Within r2SCAN meta-GGA, a neutral Ge vacancy defect (3-fold site) in orthorhombic Rh2Pt2Ca3Ge4 (Immm) (33-atom cell) is found to have a mean outward shift of the defect site's first shell of neighbours of 0.066 Å and a largest shift of a host atom of 0.139 Å.

A neutral In vacancy defect (6-fold site) in rhombohedral In2Pd3S2 (R-3m) (28-atom cell) was studied in r2SCAN meta-GGA, where its mean outward shift of the defect site's first shell of neighbours equals 0.096 Å and its largest shift of a host atom equals 0.110 Å.

A neutral Se vacancy defect (site 2 of 2) in triclinic PtSc6P2Se3 (P-1) (36-atom cell) was studied in r2SCAN meta-GGA, where its mean outward shift of the defect site's first shell of neighbours equals 0.009 Å and its largest shift of a host atom equals 0.115 Å.

A neutral As vacancy (site 1 of 4) in In3PAs2 (P3m1) (48-atom cell) was studied in r2SCAN meta-GGA, where its mean outward shift of the defect site's first shell of neighbours equals -0.239 Å and its largest shift of a host atom equals 0.552 Å.

Within r2SCAN meta-GGA, a neutral P vacancy defect in tetragonal Ni6SrP2 (P4/mmm) (36-atom cell) is found to have a mean outward shift of the defect site's first shell of neighbours of -0.089 Å and a largest shift of a host atom of 0.090 Å.

Within HSE06 hybrid DFT, a neutral Zn-on-Bi antisite defect (site 1 of 2) in rhombohedral MnBi2ZnO6 (R3) (30-atom cell) is found to have a mean outward shift of the defect site's first shell of neighbours of -0.130 Å and a largest shift of a host atom of 0.348 Å.

A neutral Al vacancy defect (next to 4 P) in tetragonal Al3Ga3P4As2 (P-4m2) (24-atom cell) was studied in r2SCAN meta-GGA, where its mean outward shift of the defect site's first shell of neighbours equals 0.007 Å and its largest shift of a host atom equals 0.062 Å.

A neutral S-on-Se antisite defect in monoclinic Cd2Rb2SSe2 (C2/m) (28-atom cell) was studied in r2SCAN meta-GGA, where its mean outward shift of the defect site's first shell of neighbours equals -0.046 Å and its largest shift of a host atom equals 0.070 Å.